{"compound": "FeCoAl", "space_group": "I4mm", "method": "DFT-PBEsol", "density of states within about 0.2 eV of the Fermi level [states/eV per atom]": 0.653, "mean Fermi velocity [10⁵ m/s]": 3.121, "spin polarisation near the Fermi level [%]": -33.58, "shear modulus (Hill average) [GPa]": 85.59, "Young's modulus (Hill average) [GPa]": 219.2, "elastic constant C11 [GPa]": 218.4}
{"compound": "TaTiNb₅Pd", "space_group": "Immm, No. 71", "system": "uniaxial strain ∥ [100]: -2.4%", "method": "DFT-r2SCAN", "lattice constant a [Å]": 6.323, "lattice constant b [Å]": 6.594, "lattice constant c [Å]": 6.622, "density [g/cm³]": 9.621, "mean distance to the nearest neighbour [Å]": 2.821, "shortest distance from Pd to its first shell of neighbours [Å]": 2.821}
{"compound": "CsPbInBr₅Cl", "space_group": "P1, No. 1", "system": "under 3 GPa pressure", "method": "AM05", "electron effective mass [electron masses]": 0.65}
{"compound": "Mn5Co3B8", "space_group": "Cm", "method": "PET-OMat-S (machine-learned potential)", "volume [Å³ per atom]": 8.1}
{"compound": "MnCo2Se4", "space_group": "C2/m", "method": "DFT-r2SCAN", "mean distance from the Mn site to its 8 nearest neighbours [Å]": 2.673}
{"compound": "LaMnPtGe₂", "space_group": "I4̄m2, No. 119", "method": "DFT-r2SCAN", "volume [Å³ per atom]": 19.5}
{"compound": "InGa₅P₆", "space_group": "Pmm2, No. 25", "method": "DFT-PBEsol", "longitudinal speed of sound in a polycrystal [km/s]": 5.837, "transverse speed of sound in a polycrystal [km/s]": 3.365, "elastic Debye temperature [K]": 403.8}
{"compound": "CaAgSb", "space_group": "Pnma", "system": "+0.5% biaxial strain in the (001) plane", "method": "MVS", "onset of strong absorption (10 per μm) [eV]": 1.958, "reflectance at 589 nm [%]": 42.02, "refractive index at 589 nm": 4.522, "extinction coefficient at 589 nm": 0.842, "refractive index at 193 nm": 1.383, "extinction coefficient at 193 nm": 1.667}
{"compound": "Ta₂NbGa₂", "space_group": "P4/mbm, No. 127", "method": "DFT-HSE06", "density of states within about 0.2 eV of the Fermi level [states/eV per atom]": 0.255, "shear modulus (Hill average) [GPa]": 115.3, "Young's modulus (Hill average) [GPa]": 289.1, "elastic constant C11 [GPa]": 328.5, "elastic constant C12 [GPa]": 135.2, "elastic constant C13 [GPa]": 135.4}
{"compound": "MgScBi", "space_group": "P4/nmm, No. 129", "method": "DFT-r2SCAN", "elastic constant C33 [GPa]": 111.1, "elastic constant C44 [GPa]": 20.37, "Poisson's ratio (Hill average)": 0.268, "longitudinal speed of sound in a polycrystal [km/s]": 3.632, "transverse speed of sound in a polycrystal [km/s]": 2.045, "elastic Debye temperature [K]": 230.3}
{"compound": "barium stannate (BaSnO₃)", "space_group": "P4/mmm, No. 123", "system": "in the BaTiO₃ lattice", "method": "DFT-PBEsol", "hole mass (harmonic mean over directions) [m_e]": 1.005}
{"compound": "MnFe₂Co₂", "space_group": "Fmm2, No. 42", "system": "+2.25% shear, axes [010] and [001]", "method": "DFT-PBEsol", "magnetic moment [μB per atom]": 1.95}
{"compound": "RbCdCO₃H", "space_group": "P6̄m2, No. 187", "system": "in the KCdCO₃H lattice", "method": "DFT-r2SCAN", "calculated band gap [eV]": 1.91}
{"compound": "Zr2MnIn", "space_group": "P4/mmm", "method": "vdW-DF2", "remark": "doubtful: differences from other cells or methods may come from unequal k-meshes, smearings or other settings", "shear modulus (Hill average) [GPa]": 34.99, "Young's modulus (Hill average) [GPa]": 93.19, "elastic constant C44 [GPa]": 32.69}
{"compound": "ordered Sc₀.₂Al₀.₈N", "space_group": "Immm, No. 71", "system": "-2.4% isotropic strain within the (001) plane", "method": "DFT-PBEsol", "remark": "doubtful: two programs disagree under PBEsol", "energy relative to the unstrained cell [meV/atom]": 20.43}
{"compound": "Mn2PbAl", "space_group": "P4/mmm", "system": "on the lattice of Mn2GaAl", "method": "DFT-HSE06", "magnetic moment [μB per atom]": 1.56}
{"compound": "TaAu2Cu", "space_group": "P4/mmm", "method": "mBEEF", "volume [Å³ per atom]": 15.4}
{"compound": "ordered In₀.₅Ga₀.₅F₃", "space_group": "R3̄, No. 148", "method": "DFT-PBEsol", "static dielectric constant": 6.4}
{"compound": "CaPd₄O₈", "space_group": "R3̄m, No. 166", "method": "DFT-r2SCAN", "formation energy [eV per atom]": -0.83}
{"compound": "AlSnTe₃", "space_group": "P3̄1m, No. 162", "method": "r2SCAN+D3(BJ)", "remark": "doubtful", "electron effective mass [electron masses]": 0.11}
{"compound": "CuCdAlSe₃", "space_group": "Cm, No. 8", "method": "DFT (LDA)", "remark": "doubtful: the gap is so narrow that the bands may be crossed or inverted", "calculated band gap [eV]": 0.09}
{"compound": "CsCl-type CoSi", "space_group": "Pm-3m", "system": "+1% uniaxial strain along [111], other dimensions held", "method": "PBEsol+SOC", "density of states within about 0.2 eV of the Fermi level [states/eV per atom]": 0.902, "largest spin moment on one atom [μB]": 0.486, "largest orbital moment on one atom, in size [μB]": 0.012}
{"compound": "Cu₄Cd₃GeBi₄", "space_group": "P4̄3m, No. 215", "method": "PET-OMAD-S (machine-learned potential)", "formation energy [eV per atom]": 0.09}
{"compound": "HgCd₄S₃Se₂", "space_group": "Imm2, No. 44", "method": "PET-MAD-S 1.6 (machine-learned potential)", "remark": "without LO-TO splitting", "highest zone-center phonon [cm⁻¹]": 268}
{"compound": "ordered Ta₁.₅Nb₀.₅O₃", "space_group": "P1̄, No. 2", "system": "uniaxial strain ∥ [100]: +1.2%", "method": "PET-OMAD-S (machine-learned potential)", "energy relative to the unstrained cell [meV/atom]": 1.292, "uniaxial stress, positive in tension [GPa]": 2.695}
{"compound": "CaAgCl6", "space_group": "R-3m", "method": "DFT (LDA)", "formation energy [eV per atom]": -1.24}
{"compound": "Zn3AsCl3", "space_group": "Pm", "method": "DFT-HSE06", "electron effective mass [electron masses]": 0.26}
{"compound": "RbSbV₂O₆", "space_group": "I4̄2m, No. 121", "system": "under 6 GPa pressure", "method": "DFT-r2SCAN", "magnetic moment [μB per atom]": 0.20}
{"compound": "SrIrIn2", "space_group": "Cmcm", "method": "DFT-PBEsol", "density of states within about 0.2 eV of the Fermi level [states/eV per atom]": 0.478}
{"compound": "RhCo₄", "space_group": "I4/m, No. 87", "method": "DFT-PBEsol", "remark": "doubtful", "density of states within about 0.2 eV of the Fermi level [states/eV per atom]": 1.311, "spin polarisation near the Fermi level [%]": -50.49}
{"compound": "CsRbNiBr₅", "space_group": "Imm2, No. 44", "method": "DFT-PBEsol", "magnetic moment [μB per atom]": 0.12}
{"compound": "MgHg₆Te₇", "space_group": "R3m, No. 160", "method": "DFT-PBEsol", "volume [Å³ per atom]": 34.4}